Simulation summary

HSE06 hybrid DFT run on Cd3Mg2STe4 in R3m finished: computed lowest direct bandgap = 1.331 eV
PBEsol+D3(BJ) run on AlAsIn3P3 in Amm2, -1.2% (010) biaxial strain finished: computed lowest direct bandgap = 0.805 eV